Computed values

Within SevenNet-0 (machine-learned potential), a (100) slab of ZnSnO3 (zinc tin oxide) (C2/m) (6.3 Å film) is found to have an E_surf of 0.5 J/m^2.
Within PET-OMat-S (machine-learned potential), an atomically thin sheet of GeIn2Te4 (R3m) (1 layer) (remark: doubtful: it includes the strain energy of another functional's geometry) is found to have a ΔH_f of -0.2 eV/atom.
A (10-10) slab of 2H-AlN (8.1 Å film) was studied in PBE+D3(BJ), where its ionization potential equals 5.7 eV. When AlN (P63mc) is measured, the ionisation energy is 9.5 eV (air-exposed epitaxial film, unchanged after sputter and anneal, synchrotron ARUPS).
Within MACE-MPA-0+D3(BJ) (machine-learned potential), a neutral missing Ga atom (VGa) (4-fold site) in ordered MgGa1.5Al0.5O4 (Cm) (28-atom cell, from the pure elements) is found to have an E_f of 9.2 eV.
A film, in (110) orientation, of BSb (about 8 Å thick, with P for the outermost Sb) was studied in DFT (r2SCAN), where its computed energy band gap equals 0.3 eV.
A (010) slab of ScVB2 (scandium vanadium boride) (P21/m) (9.2 Å film) was studied in DFT (PBE), where its workfunction equals 3.6 eV.
A neutral missing Te atom (VTe) in ordered InTe0.25Se0.25S0.5 (P3m1) (32-atom cell) was studied in PBE+D3(BJ), where its computed largest spacing between adjacent energy levels near the Fermi level equals 0.479 eV and its computed highest occupied to lowest unoccupied eigenvalue gap equals 0.479 eV.
Within PBE+D3(BJ), a neutral Ga self-interstitial (Ga_i) in ordered In0.5Ga0.5S0.5Se0.5 (P-6m2) (32-atom cell, from the pure elements) (remark: doubtful) is found to have an E_f of 1.3 eV.
Within bond-order (force field), ordered Cd0.8Zn0.2Te (R3m) is found to have a lowest optical phonon frequency at Γ (imaginary shown as negative) of 27.84 cm^-1.
The (010) surface of β-PtI2 (P21/c) (12.8 Å film) was studied in DFT (PBEsol), where its CBM depth below vacuum equals 5.0 eV.
Within PBE+D3, a (100) slab of cristobalite-type BAsO4 (4.5 Å film) is found to have an ionization potential of 6.3 eV.
Within PBE+D3(BJ), Cu2WS2Se2 (Cmm2) is found to have a computed energy band gap of 0.9 eV.
O replacing N (ON) (next to 4 In and 2 Y) in YIn3N4 (yttrium indium nitride) (Pm-3m) (1 in 16) was studied in DFT (LDA) (remark: doubtful), where its electronic density of states near the Fermi level (within about 0.4 eV) equals 0.049 states/eV per atom.
A neutral O self-interstitial (O_i) in LaZnPO (Pmmn) (under +0.5% of biaxial strain in the (100) plane (on the ordered crystal's own axes), 32-atom cell, from the pure elements) was studied in DFT (PBE), where its E_f equals -1.9 eV.
Zn2SeO (Cmmm) was studied in DFT (PBE), where its VRH shear modulus G equals 26.10 GPa, its Young's modulus E in the Hill approximation equals 70.10 GPa, its maximum zone-centre vibrational frequency of the computational cell equals 469.6 cm^-1, its mixing energy relative to ZnO and ZnSe in the P42/mnm structure equals 76.65 meV atom⁻¹, its ν_VRH equals 0.343 and its longitudinal sound velocity v_l (polycrystalline) equals 4.595 km/s.
An atomically thin sheet of CdI2-type SnSe2 (2 layers) was studied in PBE+D3(BJ), where its CBM effective mass equals 0.31 m_e.
Within SevenNet-0 (machine-learned potential), F replacing O (FO) in baddeleyite-type NbNO (1 in 8) is found to have an energy of substitution of -0.5 eV.
Within DFT (r2SCAN), rock-salt ScN (Fm-3m) is found to have a computed smallest direct gap of 1.312 eV. Measurements on ScN (Fm-3m) find a smallest direct gap of 2.1 eV (rock-salt).
Within PW91, Ni replacing Ir (NiIr) in intermetallic IrAl3 (Pm-3m) (1 in 8) is found to have an electronic density of states near the Fermi level (within about 0.4 eV) of 0.296 states/eV per atom.
Within DFT (PBEsol), a (110) slab of Pb3SeTe2 (I4/mmm) (6.3 Å film) is found to have an E_surf of 0.2 J/m^2.
B replacing N (BN) (site 2 of 2) in Hf4CN3 (I4/mmm) (16.7% B) was studied in DFT (r2SCAN), where its cell parameter a equals 4.585 Å, its cell parameter along the c axis equals 9.144 Å, its mean dopant-site bond length (CN = 6) equals 2.293 Å and its change in average atomic volume equals 2.470 %.
Within SevenNet-0 (machine-learned potential), ordered Ga0.5Al0.5ScO3 (R3) is found to have a ΔH_f of -3.0 eV/atom.
Within HSE06@PBE, the (11-20) surface of HgZnS2 (P3m1) (7.9 Å film) is found to have an ionization potential of 6.6 eV.
LaAgZnAs2 (P3m1) was studied in HSE06@PBE, where its computed smallest direct gap equals 0.673 eV.
Cd2HgSSe2 (Imm2) was studied in HSE06@PBE, where its computed energy band gap equals 1.0 eV.
A neutral missing S atom (VS) (3-fold site) in a sheet of ordered Sc2S1.5Se1.5 (20-atom cell, from the pure elements) was studied in PET-OMat-S (machine-learned potential), where its E_f equals 3.5 eV.
S replacing As (SAs) in SrCu2As2 (strontium copper arsenide) (P-3m1) (25% S) was studied in DFT (PBEsol), where its electronic density of states near the Fermi level (within about 0.4 eV) equals 0.510 states/eV per atom.
Within DFT (r2SCAN), a neutral missing N atom (VN) (site 4 of 4) in Ge3N4 (P31c) (28-atom cell) is found to have a net magnetic moment of the simulation cell (spin only) of 1 μB and a largest local spin magnetic moment μ_spin of 0.129 μB.
A (010) slab of PdNiSi2 (palladium nickel silicide) (Pmn21) (10.7 Å film) was studied in DFT (PBEsol), where its electronic density of states near the Fermi level (within about 0.2 eV) equals 0.336 states/eV per atom.
A (110) slab of TiGeSi (F222) (8.5 Å film) was studied in DFT (LDA) (remark: doubtful: it includes the strain energy of another functional's geometry), where its E_surf equals 2.2 J/m^2.
Within DFT (PBE), AlGaBP3 (Pm) is found to have an avg. distance from Ga to its 4 NNs of 2.348 Å and an avg. distance from Al to its 4 NNs of 2.338 Å.
Within DFT (PBE), Sc2InN3 (I4/mmm) is found to have a computed energy band gap of 0.6 eV.